DFT results

| compound | symmetry | functional | remark | energy of mixing from CaMgO2 and ZnMgO2 in the Pmmn structure [meV/atom] |
|---|---|---|---|---|
| CaZnMg<sub>2</sub>O<sub>4</sub> | No. 25 | HSE06 | doubtful: it includes the strain energy of another functional's geometry | 30.68 |